pure-silica chabazite (SiO2) in R-3m, interstitial Cu; r2SCAN, against HSE06's band edges; donor level below the CBM 2.43 eV; acceptor CTL w.r.t. VBM 6.63 eV; ionization energy of the deepest defect level, measured from the nearer band edge 2.43 eV
RbGa3O5 in Pna21, orthorhombic, H at an interstitial site; r2SCAN, against HSE06's band edges; donor level below the CBM 0.11 eV; acceptor CTL w.r.t. VBM 3.87 eV; ionization energy of the deepest defect level, measured from the nearer band edge 0.11 eV; formation energy of interstitial H⁺ with the Fermi level at the valence band maximum (H2 gas reference) -2.49 eV
B2AsP in R3m, rhombohedral, H at an interstitial site; r2SCAN+rVV10, against HSE06's band edges; donor level below the CBM 1.17 eV; acceptor CTL w.r.t. VBM 0.53 eV; ionization energy of the deepest defect level, measured from the nearer band edge 0.53 eV; E_f(H_i⁺, EF = E_VBM) 2.83 eV
Zr2O3Se in P21, N on O's site; r2SCAN, against HSE06's band edges; donor level below the CBM 2.33 eV; acceptor CTL w.r.t. VBM 1.31 eV; depth of the deepest N level 1.31 eV
CaGe4O9 in C2, monoclinic, Au at an interstitial site; a hydrogen-like model (on r2SCAN's band mass) (remark: a hydrogen-like estimate); donor level below the CBM 0.04 eV
InAlSb2 in I-42d, interstitial H; r2SCAN+rVV10, against HSE06's band edges; donor level below the CBM 0.80 eV; acceptor CTL w.r.t. VBM 0.53 eV; ionization energy of the deepest defect level, measured from the nearer band edge 0.53 eV; E_f(H_i⁺, EF = E_VBM) 1.39 eV
HgBe2Te3 in Imm2, interstitial H; r2SCAN+rVV10, against HSE06's band edges; donor level below the CBM 1.29 eV; acceptor CTL w.r.t. VBM 0.61 eV; ionization energy of the deepest defect level, measured from the nearer band edge 0.61 eV; E_f(H_i⁺, EF = E_VBM) 1.31 eV
HgBe4Te5 in C2, monoclinic, H at an interstitial site; r2SCAN, against HSE06's band edges; donor level below the CBM 1.64 eV; ionization energy of the deepest defect level, measured from the nearer band edge 0.74 eV; acceptor CTL w.r.t. VBM 0.74 eV; E_f(H_i⁺, EF = E_VBM) 1.20 eV
Zn5In4Ga4S17 in I-4, tetragonal, Sb on the S site; r2SCAN+rVV10, against HSE06's band edges; donor level below the CBM 1.77 eV; Sb acceptor binding energy measured from the VBM 1.85 eV; ionization energy of the deepest defect level, measured from the nearer band edge 1.13 eV
Al3BO6 in Pnma, F on O's site; r2SCAN, against HSE06's band edges; donor level below the CBM 2.17 eV; acceptor CTL w.r.t. VBM 5.39 eV; depth of the deepest F level 2.17 eV
Zn2BPN4 in Pc, monoclinic, Hf on the B site; r2SCAN, against HSE06's band edges; donor level below the CBM 0.84 eV; acceptor CTL w.r.t. VBM 4.60 eV; ionization energy of the deepest defect level, measured from the nearer band edge 0.84 eV
HgMo2Te4 in P-3m1, interstitial H; r2SCAN+rVV10, against HSE06's band edges; donor level below the CBM 0.26 eV; acceptor CTL w.r.t. VBM 1.05 eV; ionization energy of the deepest defect level, measured from the nearer band edge 0.26 eV; E_f(H_i⁺, EF = E_VBM) 0.61 eV
AgHg2BS4 in Pmn21, orthorhombic, P on the S site; r2SCAN, against HSE06's band edges; donor level below the CBM 0.84 eV; ionization energy of the deepest defect level, measured from the nearer band edge 0.81 eV; acceptor CTL w.r.t. VBM 0.81 eV; classical energy barrier to non-radiative capture at the defect 0.34 eV; acceptor-related emission peak energy 0.63 eV
ReTeSe in P-1, triclinic, H at an interstitial site; r2SCAN+rVV10, against HSE06's band edges; donor level below the CBM 0.15 eV; acceptor CTL w.r.t. VBM 1.03 eV; ionization energy of the deepest defect level, measured from the nearer band edge 0.15 eV; E_f(H_i⁺, EF = E_VBM) 0.88 eV
Co3Al5O12 in R3, rhombohedral, K at an interstitial site; r2SCAN, against HSE06's band edges; donor level below the CBM 1.24 eV; ionization energy of the deepest defect level, measured from the nearer band edge 1.24 eV
β-HfB2O5, Ar at an interstitial site; r2SCAN, against HSE06's band edges; donor level below the CBM 4.67 eV; ionization energy of the deepest defect level, measured from the nearer band edge 1.61 eV